{"formula": "Al2CuPS2", "sg": "#119", "xc": "r2SCAN+rVV10", "mean atomic volume [Å³ per atom]": 18.9}
{"formula": "C5N4Si8", "sg": "#157", "xc": "PBE", "net magnetic moment μ [μ_B/atom]": 0.00}
{"formula": "YbBiO4", "sg": "I41/a", "xc": "PBEsol", "Hubbard-I f-to-conduction-band excitation energy [eV]": 5.5}
{"formula": "KNiCrF6", "sg": "Imma", "xc": "r2SCAN+U", "mean atomic volume [Å³ per atom]": 14.7}